Calculated properties

Formula  Symmetry  Theory  Remark  Result
yttrium rhodium germanide (Y2Rh3Ge)  R-3m, no. 166  PBEsol + Boltzmann transport  the same calculation in r2SCAN missed its lab check  electron-phonon resistivity at 373 K along [100] 50.1 μΩ cm; electron-phonon resistivity at 373 K along [001] 19.5 μΩ cm; orientationally averaged phonon-limited resistivity at 373 K 32.9 μΩ cm
yttrium cobalt silicide (YCo2Si2)  I4/mmm, no. 139  r2SCAN + Boltzmann transport  this method missed its lab check  electron-phonon resistivity at 373 K along [100] 21.8 μΩ cm; electron-phonon resistivity at 373 K along [001] 10.5 μΩ cm; orientationally averaged phonon-limited resistivity at 373 K 16.0 μΩ cm
lutetium osmium silicide (LuOs2Si2)  I4/mmm, no. 139  r2SCAN + Boltzmann transport  this method missed its lab check  electron-phonon resistivity at 373 K along [100] 28.0 μΩ cm; electron-phonon resistivity at 373 K along [001] 22.6 μΩ cm; orientationally averaged phonon-limited resistivity at 373 K 25.9 μΩ cm
TiPt8  I4/mmm  RPBE + Boltzmann transport  the same calculation in r2SCAN missed its lab check  electron-phonon resistivity at 373 K along [100] 17.3 μΩ cm; electron-phonon resistivity at 373 K along [001] 15.3 μΩ cm; orientationally averaged phonon-limited resistivity at 373 K 16.6 μΩ cm
CrB-type NbB  -  PBEsol + Boltzmann transport  the same calculation in r2SCAN missed its lab check  electron-phonon resistivity at 373 K along [100] 15.7 μΩ cm; phonon-limited electrical resistivity along b at 373 K 11.1 μΩ cm; electron-phonon resistivity at 373 K along [001] 10.3 μΩ cm; orientationally averaged phonon-limited resistivity at 373 K 12.0 μΩ cm
AuCd-type PtMo  -  PBEsol + Boltzmann transport  the same calculation in r2SCAN missed its lab check  electron-phonon resistivity at 373 K along [100] 22.6 μΩ cm; phonon-limited electrical resistivity along b at 373 K 20.4 μΩ cm; electron-phonon resistivity at 373 K along [001] 44.6 μΩ cm; orientationally averaged phonon-limited resistivity at 373 K 25.9 μΩ cm
Fe2P-type Pd2Si  -  r2SCAN with spin–orbit coupling + Boltzmann transport  the same calculation in r2SCAN missed its lab check; the phonons aren't converged  electron-phonon resistivity at 373 K along [100] 32.4 μΩ cm; electron-phonon resistivity at 373 K along [001] 23.9 μΩ cm; orientationally averaged phonon-limited resistivity at 373 K 29.0 μΩ cm
strontium nickel germanide (SrNi2Ge)  P6_3/mmc, no. 194  r2SCAN with spin–orbit coupling + Boltzmann transport  the same calculation in r2SCAN missed its lab check  electron-phonon resistivity at 373 K along [100] 10.4 μΩ cm; electron-phonon resistivity at 373 K along [001] 156 μΩ cm; orientationally averaged phonon-limited resistivity at 373 K 15.1 μΩ cm
iridium oxide (IrO2)  P4_2/mnm, no. 136  PBEsol + Boltzmann transport  the same calculation in r2SCAN missed its lab check  electron-phonon resistivity at 373 K along [100] 10.1 μΩ cm; electron-phonon resistivity at 373 K along [001] 16.2 μΩ cm; orientationally averaged phonon-limited resistivity at 373 K 11.5 μΩ cm
C14 CdCu2  -  r2SCAN + Boltzmann transport  this method missed its lab check  electron-phonon resistivity at 373 K along [100] 8.05 μΩ cm; electron-phonon resistivity at 373 K along [001] 10.5 μΩ cm; orientationally averaged phonon-limited resistivity at 373 K 8.73 μΩ cm
β1-ZnNi  P4/mmm, no. 123  RPBE + Boltzmann transport  the same calculation in r2SCAN missed its lab check  electron-phonon resistivity at 373 K along [100] 7.34 μΩ cm; electron-phonon resistivity at 373 K along [001] 3.54 μΩ cm; orientationally averaged phonon-limited resistivity at 373 K 5.41 μΩ cm
Pt2Si  I4/mmm  r2SCAN with spin–orbit coupling + Boltzmann transport  the same calculation in r2SCAN missed its lab check  electron-phonon resistivity at 373 K along [100] 7.17 μΩ cm; electron-phonon resistivity at 373 K along [001] 5.85 μΩ cm; orientationally averaged phonon-limited resistivity at 373 K 6.67 μΩ cm